First-principles data

Crystal; Space group; Case; Functional; Lowest Γ-point phonon frequency excluding acoustic modes (imaginary reported as negative) [1/cm]
Ti3AlN; Pm-3m; at 1.5 GPa; PET-MAD-S 1.6 (machine-learned potential); 223.5